DFT results

decomposition AlBrI* → AlBr* + I* over Al-terminated γ-TiAl(110) | harmonic transition-state theory on r2SCAN+rVV10//rev-vdW-DF2 (remark: the same calculation in rev-vdW-DF2 missed its lab check on barriers; the slab's lower magnetic state isn't used) | log10 of the forward rate constant in s⁻¹ (200 °C): 9.9 | log10 of the forward rate constant in s⁻¹ (300 °C): 10.3 | log10 of the forward rate constant in s⁻¹ (400 °C): 10.7 | log10 of the backward rate constant in s⁻¹ (300 °C, per site at unit coverages): 11.7
substrate-free HfO2 film with a thickness of 6 cation layers, cut parallel to the (010) plane of the polar Pca21 crystal, polar axis: c, in-plane lattice: relaxed, reference area: as cut, adsorbates: none | r2SCAN+rVV10 (remark: not checked against measurements; the k-mesh can miss a band edge) | electron affinity (from the bulk band edge, mean of both faces): 2.94 eV
bare bixbyite-type In2O3(111), reaction In(dmae)* + Hdmae(g) → In(dmae)2* + H* (on O) (dmae = 2-dimethylaminoethoxide) at a top In atom (originally bonded to 5 O), surface unit cell of 1.78 nm² | RPBE//r2SCAN+rVV10 (remark: not checked against measurements; a state may be metastable) | reaction energy of the ligand's uptake: 0.55 eV
aqueous conversion of [Zn(C2H4N4)(H2O)5]²⁺ (octahedral, singlet, ligand bound by 1 ring N, protonated at ring N) to [Zn(C2H4N4)(H2O)4]²⁺ (trigonal bipyramidal, singlet, ligand bound by 1 ring N, protonated at ring N), balanced by liquid water; ligand, in any protonation state: 3-amino-1,2,4-triazole | LC-ωPBE-D3(BJ)/SMD//B3LYP-D4 with no outer waters (remark: not checked against measurements) | standard Gibbs energy change at 25 °C: 4.0 kJ/mol
ZnO, migration of the Ni_Zn–V_Zn pair, path: the lowest for long-range travel within one plane, charge -2 | GGA-PBEsol (remark: a rival form or path lies close; not checked against measurements) | migration volume (positive if pressure raises the barrier): -5.8 Å³
amorphous InGaZnO4, O atom (bonded to 2 Ga and 1 Zn; 3.50 Å from the defect) at an O vacancy holding one H (charge +1; as H on metal; the missing O was bonded to 1 In and 3 Zn; nearest metals Zn at 1.8 Å, Zn at 2.0 Å, In at 2.2 Å, Zn at 2.6 Å and Ga at 3.3 Å) | HSE06 on r2SCAN geometries (remark: such values missed their lab check; a learned potential made the glass) | quadrupole coupling C_Q of ¹⁷O: 5.27 MHz
dissociation of gaseous PCl3⁺ into PCl2 and Cl⁺ | ωB97M-V//ωB97X-D3(BJ) (remark: not checked against measurements) | dissociation energy at 0 K: 6.52 eV
clean Si(001)-2×1 at an in-plane strain of +1.5%, reaction Ge (adatom) + Si (top layer) → Ge (top layer) + Si (adatom) (an adatom's exchange into the top layer), surface cell area 2.44 nm² | rev-vdW-DF2//r2SCAN+rVV10 (remark: not checked against measurements; a bare dimer is flat rather than buckled in some state; a spin crossing wasn't calculated; its electronic state is in doubt; on this stretched face a flat dimer may be lower) | activation barrier (from an intermediate): 1.08 eV | reverse barrier: 0.51 eV | overall barrier (largest rise from any state to a later one): 1.14 eV
isolated Al_ad on H:Si(100)-(2×1) (one Si–H bond per dimer atom) | transition-state theory on rev-vdW-DF2 with r2SCAN+rVV10's prefactor (remark: the same calculation in r2SCAN+rVV10 missed its lab check on barriers) | rate per path of hopping in the second easiest direction (25 °C): 2.7e+07 s⁻¹ | rate per path of hopping in the second easiest direction (100 °C): 2.7e+08 s⁻¹ | rate per path of hopping in the second easiest direction (250 °C): 3.8e+09 s⁻¹ | rate per path of hopping in the second easiest direction (400 °C): 1.6e+10 s⁻¹
NbAs (I4_1md, tetragonal), freestanding 1.77 nm (001) film, asymmetric slab of 12 atomic layers, Nb-terminated top surface, T = 300 K, transport along the lower-conductivity in-plane <100> direction | RPBE on rescaled r2SCAN geometries (remark: not checked against measurements) | ballistic conductance per width (Fermi level shifted by -0.2 eV): 8.85 G₀/nm | ballistic conductance per width (Fermi level shifted by -0.1 eV): 7.64 G₀/nm | ballistic conductance per width (Fermi level shifted by +0.1 eV): 4.76 G₀/nm | ballistic conductance per width (Fermi level shifted by +0.2 eV): 5.25 G₀/nm
amorphous In-Ga-O with In:Ga = 1:2, O atom (bonded to 2 In and 2 Ga; 3.30 Å from the defect) at an O vacancy holding one H (charge +1; as H on metal; the missing O was bonded to 2 In and 1 Ga; nearest metals Ga at 1.9 Å, In at 2.2 Å, In at 2.4 Å, Ga at 3.0 Å and Ga at 3.4 Å) | LAK on r2SCAN geometries (remark: such values missed their lab check; a learned potential made the glass) | quadrupole coupling C_Q of ¹⁷O: 2.25 MHz
gas-phase oxidative addition RhCp + NH3 → RhH(NH2)Cp | transition-state theory with Eckart tunneling on r2SCAN-D4//ωB97X-D3(BJ) (remark: the same calculation in ωB97M-V missed its lab check on rates; needs a change of spin, so may be far slower; may be far slower at low pressure) | log10 of the rate constant in cm³ molecule⁻¹ s⁻¹ (100 °C, triplet path, high-pressure limit): -9.3 | log10 of the rate constant in cm³ molecule⁻¹ s⁻¹ (200 °C, triplet path, high-pressure limit): -9.5 | log10 of the rate constant in cm³ molecule⁻¹ s⁻¹ (300 °C, triplet path, high-pressure limit): -9.9 | log10 of the rate constant in cm³ molecule⁻¹ s⁻¹ (400 °C, triplet path, high-pressure limit): -10.1
wurtzite AlN co-doped with Li (4.17% of cation sites) and Ti (8.33% of cation sites), no applied stress, one SQS realization with cell contents Al42Ti4Li2N48 | r2SCAN+rVV10 | density: 3.300 g/cm³ | effective polar phonon frequency (perpendicular to c): 655 cm-1 | effective polar phonon frequency (along c): 584 cm-1
layer of adsorbed F atoms on Mo/Si-terminated tetragonal MoSi2(110), 1.25 nm² surface supercell | RPBE//rev-vdW-DF2 (remark: not checked against measurements) | mean formation energy per adsorbate (0.8 per nm², against F2(g)): -3.50 eV | mean formation energy per adsorbate (2.4 per nm², against F2(g)): -3.46 eV | mean formation energy per adsorbate (5.6 per nm², against F2(g)): -3.31 eV | mean formation energy per adsorbate (8.0 per nm², against F2(g)): -3.25 eV | mean formation energy per adsorbate (15.2 per nm², against F2(g)): -2.86 eV
amorphous Al2O3 with 7.2 OH/nm², reaction O-H* + AlMe2(OiPr) → O-AlMe2* + iPrOH (AlMe2(OiPr) = isopropoxodimethylaluminium) at a full inhibitor layer of acetylacetone (enol) (bound by Hacac + OH* → C5H7O2* + H2O; 3.6 per nm²), less one molecule per cell,, 1.11 nm² slab cell, gas phase at 10 Pa | transition-state theory on HSE06-D3(BJ)//r2SCAN+rVV10 (remark: not checked against measurements; from a constrained structure, not a true saddle; one patch of a glass that a learned potential made; the slab has a lower form; with estimated vibrations) | Arrhenius activation energy of the reaction from the adsorbed state (250 °C): 0.55 eV | log10 of the rate constant of the reaction from the adsorbed state in s⁻¹ (250 °C): 8.6 | log10 of the reaction probability per collision (250 °C): -0.7
H2 adsorbed on chlorinated rutile TiO2(110), with 2.6 terminal Cl and 2.6 bridging Cl per nm², coverage 0.87 per nm², intact | HSE06-D3//r2SCAN+rVV10 (remark: not checked against measurements; depends on the slab's thickness) | adsorption energy (negative if bound): -0.23 eV
non-crystalline In–Ga–Zn oxide with [In]:[Ga]:[Zn] = 2:2:1, Zn atom (bonded to 4 O at 1.88 to 2.13 Å), sample 6, generated by quenching, no defect introduced | LAK on r2SCAN geometries (remark: such values missed their lab check; a learned potential made the glass; the sign means little, as η is near 1) | quadrupole coupling C_Q of ⁶⁷Zn: 22.5 MHz
initially bare TiN(100), after replacing 1.4 N per nm² by 2 O each, 0.71 nm² cell | r2SCAN+rVV10 (remark: a rebuilt layer, which a real surface needn't reach) | mean Bader charge before the modification (surface Ti bonded to 1 O of the added atoms): 1.83 e | mean Bader charge after the modification (surface Ti bonded to 1 O of the added atoms): 1.85 e | mean length of the intact back bonds to N before the modification (surface Ti bonded to 1 O of the added atoms): 2.093 Å | mean length of the intact back bonds to N after the modification (surface Ti bonded to 1 O of the added atoms): 2.067 Å
wurtzite AlN (P63mc), H on N's site, neutral, H relaxed off the site, like an interstitial beside a vacancy, 1e20 defects/cm³, 300 K, relaxation-time approximation | HSE06 (partly with r2SCAN force constants) + T-matrix and Boltzmann transport (remark: the same calculation in r2SCAN missed its lab check) | phonon frequency (below which 50% of the heat is carried): 3.3 THz | phonon mean free path (below which 50% of the heat is carried): 230 nm
alpha-quartz SiO2 (P3_221, trigonal), carbon replacing silicon paired with nitrogen replacing oxygen, charge -1, atom: N with 1 C at 1.32 Å and 1 Si at 1.63 Å, part of the defect | PBEsol ΔSCF on r2SCAN geometries (remark: such values missed their lab check) | core-level N 1s binding-energy shift (relative to N on O's site at charge -1): 0.81 eV
TiSi (Pnma, orthorhombic), N_i migration, at the highest-energy transition state for diffusion along [010], N coordinated by 1 Si and 2 Ti | r²SCAN (remark: rough, from a coarse k-mesh) | relaxation volume: 11.7 Å³
ZnTe (F-43m, cubic), shear displacement of 1/6[11-2] across the (111) slip plane, slip between the narrowly spaced planes (glide set), 10×10²⁰ conduction electrons per cubic centimetre | PBEsol on r2SCAN geometries (remark: not checked against measurements) | unstable stacking fault energy (relaxed only along the normal): 646 mJ/m² | fault energy after the whole slip (relaxed only along the normal): 24.8 mJ/m²
amorphous Si3N4 with 4.3 NH2 and 4.3 NH per nm², reaction [C2H2N3]* + Ru(EtCp)2 → EtCp* + [C2H2N3]Ru(EtCp) (Ru(EtCp)2 = bis(ethylcyclopentadienyl)ruthenium) at a full inhibitor layer of 1,2,4-triazole (bound by triazole + NH2* → C2H2N3* + NH3; 3.4 per nm²), less one molecule per cell,, 1.16 nm² cell, gas at 10 Pa | transition-state theory on rev-vdW-DF2//r2SCAN+rVV10 (remark: not checked against measurements; from a constrained structure, not a true saddle; its edge-sharing tetrahedra may be unusually reactive; one patch of a glass that a learned potential made; the slab has a lower form; with estimated vibrations) | log10 of the rate constant of the reaction from the adsorbed state in s⁻¹ (250 °C): -38.1
YPt2B (P6_222, hexagonal), at the r2SCAN equilibrium geometry | LAK + Boltzmann transport with a constant mean free path (remark: not checked against measurements) | transverse orbital magnetoresistance Δρ/ρ (averaged over three axes, with field times mean free path at 100 T nm): 2.4 % | transverse orbital magnetoresistance Δρ/ρ (averaged over three axes, with field times mean free path at 1000 T nm): 87 % | longitudinal orbital magnetoresistance Δρ/ρ (averaged over three axes, with field times mean free path at 100 T nm): 0.67 % | longitudinal orbital magnetoresistance Δρ/ρ (averaged over three axes, with field times mean free path at 1000 T nm): 13 %
Mg(NCO) + Cl⁻ channel of DEA to gaseous MgCl(NCO) | ωB97M-V//ωB97X-D3(BJ) (remark: not checked against measurements) | thermochemical threshold energy at 0 K: 1.25 eV
anatase cell of 16 TiO2 units with 4 of its Ti sites occupied by Ta and 1 left vacant, minimum-energy configuration among those examined, no residual stress, sp. gr. C2, anatase parent-cell axes (a ≤ b), monodomain at constant strain and 0 K | LDA (remark: the same calculation in r2SCAN+rVV10 missed its lab check; functionals disagree over twofold along one direction; functionals disagree on whether it's polar; the cell is polar, so this may be a frozen ferroelectric's response) | lowest principal static permittivity: 23.5 | middle principal static permittivity: 71.2 | highest principal static permittivity: 72.2
amorphous In-Zn-O with In:Zn = 1:1, In atom (bonded to 6 O; 2.55 Å from the defect) at an O vacancy holding one H (charge -1; as H on metal; the missing O was bonded to 4 In; nearest metals In at 1.9 Å, In at 2.1 Å, In at 2.3 Å, In at 2.6 Å and Zn at 3.1 Å) | r²SCAN (remark: such values missed their lab check, which had only other elements; a learned potential made the glass; it may ionize in a larger cell; metals trap two of the electrons, and in HSE06 such forms are almost never as stable as charge +1; the sign means little, as η is near 1) | quadrupole coupling C_Q of ¹¹⁵In: -278 MHz | field-gradient asymmetry η: 0.94
the aqueous cleavage of the Si-H bond of SiH(SiH3)2-H (a cluster model of silicon) by NH3, 3 further explicit waters, etchant at 1 mol/L, direct path with no adduct | B3LYP-D4/C-PCM (remark: this method missed its lab check; rough, as its top isn't a saddle) | Gibbs energy rise at 25 °C (between the two points that set ωB97M-V's barrier): 169.1 kJ/mol
Mo((CH3)3CN)2(N(CH3)2)2 adsorbed on Si-terminated Mo3Si(110) | RPBE//rev-vdW-DF2 (remark: the same calculation in rev-vdW-DF2 missed its lab check) | adsorption energy (negative if bound): 0.25 eV | formation energy (against Mo(s), CH4(g), NH3(g) and H2(g)): 13.23 eV
non-crystalline In–Ga–Zn oxide with [In]:[Ga]:[Zn] = 3:1:1, O atom (bonded to 1 In, 1 Ga and 1 Zn at 1.88 to 2.06 Å), sample 1, generated by quenching, no defect introduced | r2SCAN with semicore states (remark: such values missed their lab check; a learned potential made the glass) | quadrupole coupling C_Q of ¹⁷O: 3.01 MHz
gas-phase reaction ReCp(CO)2(N2) → ReCp(CO)2 + N2 | a collision-limit estimate on ωB97M(2)//PBE0-D3(BJ) (remark: not checked against measurements) | log10 of an upper bound on the high-pressure rate constant in s⁻¹ (200 °C): 1.0 | log10 of an upper bound on the high-pressure rate constant in s⁻¹ (300 °C): 3.9 | log10 of an upper bound on the high-pressure rate constant in s⁻¹ (400 °C): 5.9
second transition state in the aqueous cleavage of the Sb-O bond of Sb(OH)2-OSb(OH)2 (a cluster model of the native oxide of a III-V compound of Sb) by F⁻, 3 further explicit waters, etchant at 1 mol/L, associative path; at this point: 2 H transfers | B3LYP-D4/C-PCM | Sb-O distance (bond to the leaving group): 2.479 Å | magnitude of the imaginary frequency: 874 cm-1